DD-RSH-CAM run on alpha-Si3N4 in P31c, C on N's site, on the 2a site with 3 Si neighbours at a mean 1.73 Å (remark: this method missed its lab check on levels) finished: emission width at 300 K (electron capture at charge 0) = 0.71 eV
DD-RSH-CAM run on rutile TiO2 in #136, P interstitial (remark: a lower state may be missing; an unsure finite-size correction; this method missed its lab check on levels) finished: emission width at 300 K (hole capture at charge +4) = 0.84 eV
DD-RSH-CAM run on cubic Sc2O3 in #206, substitutional Ti impurity at the Sc site, 8a site, CN = 6 (O), d_avg = 2.12 Å (remark: this method missed its lab check on levels) finished: emission width at 300 K (hole capture at charge 0) = 0.78 eV
hybrid DFT (HSE06) run on HfZrO4 in #65, substitutional Ta impurity at the Hf site (remark: this method missed its lab check on levels) finished: emission width at 300 K (hole capture at charge 0) = 0.73 eV
hybrid DFT (HSE06) run on monoclinic ZrO2 in #14, substitutional C impurity at the O site, 4e site, 3 Zr + 1 O neighbors, mean distance 2.21 Å finished: emission width at 300 K (electron capture at charge +4) = 0.76 eV
DD-RSH-CAM run on α-AlF3 in #167, substitutional Mo impurity at the Al site finished: emission width at 300 K (electron capture at charge +1) = 0.94 eV
hybrid DFT (HSE06) run on AlN, substitutional vanadium impurity at the Al site (remark: this method missed its lab check on levels) finished: emission width at 300 K (electron capture at charge +1) = 0.69 eV
DD-RSH-CAM run on α-Ga2O3 in #167, Cr interstitial (remark: a lower state may be missing; this method missed its lab check on levels) finished: emission width at 300 K (hole capture at charge +2) = 0.78 eV
hybrid DFT (HSE06) run on h-BN in P63/mmc, Pd on B's site finished: emission width at 300 K (hole capture at charge -1) = 0.54 eV
DD-RSH-CAM run on zinc-blende ZnSe in F-43m, interstitial Ti (remark: a lower state may be missing; this method missed its lab check on levels) finished: emission width at 300 K (hole capture at charge +1) = 0.29 eV
hybrid DFT (HSE06) run on 2H-MoSe2, substitutional Re impurity at the Mo site finished: emission width at 300 K (hole capture at charge 0) = 0.24 eV
hybrid DFT (HSE06) run on cubic CdS in #216, Cr interstitial (remark: a lower state may be missing; this method missed its lab check on levels) finished: emission width at 300 K (hole capture at charge +1) = 0.41 eV
DD-RSH-CAM run on m-HfO2, Na interstitial (remark: a lower state may be missing; the carriers may be the host's own; this method missed its lab check on levels) finished: emission width at 300 K (hole capture at charge 0) = 0.66 eV
hybrid DFT (HSE06) run on zinc-blende AlP in #216, Ru interstitial (remark: a lower state may be missing; this method missed its lab check on levels) finished: emission width at 300 K (hole capture at charge 0) = 0.30 eV
DD-RSH-CAM run on corundum (Al2O3), substitutional C impurity at the Al site (remark: this method missed its lab check on levels) finished: emission width at 300 K (hole capture at charge 0) = 1.20 eV
hybrid DFT (HSE06) run on 4H-SiC in P63mc, Ge on C's site, on the 2b site with 4 Si neighbours at a mean 1.88 Å finished: emission width at 300 K (electron capture at charge +1) = 0.41 eV
hybrid DFT (HSE06) run on ZnTe, Al interstitial (remark: a lower state may be missing; the guest may have taken a host atom's site; this method missed its lab check on levels) finished: emission width at 300 K (electron capture at charge +2) = 0.31 eV
hybrid DFT (HSE06) run on 2H-MoS2 in P63/mmc, Si on S's site (remark: not converged with the cell's size) finished: emission width at 300 K (electron capture at charge 0) = 0.19 eV
DD-RSH-CAM run on ZnO, substitutional Nb impurity at the Zn site finished: emission width at 300 K (hole capture at charge +2) = 0.81 eV
hybrid DFT (HSE06) run on FeSi-type RuSi in #198, Co interstitial (remark: an unsure finite-size correction; a lower state may be missing; a charge may not be stable; this method missed its lab check on levels) finished: emission width at 300 K (hole capture at charge 0) = 0.21 eV
DD-RSH-CAM run on B-Ta2O5, substitutional Mo impurity at the Ta site finished: emission width at 300 K (hole capture at charge 0) = 0.77 eV
DD-RSH-CAM run on In3AlAs4 in #215, Cr interstitial, ordered alloy (remark: a lower state may be missing; a charge may not be stable; this method missed its lab check on levels) finished: emission width at 300 K (electron capture at charge +2) = 0.22 eV
hybrid DFT (HSE06) run on MgO, substitutional Co impurity at the Mg site (remark: this method missed its lab check on levels) finished: emission width at 300 K (hole capture at charge -1) = 0.76 eV
hybrid DFT (HSE06) run on wurtzite BeO in P63mc, In on Be's site (remark: this method missed its lab check on levels) finished: emission width at 300 K (hole capture at charge 0) = 0.85 eV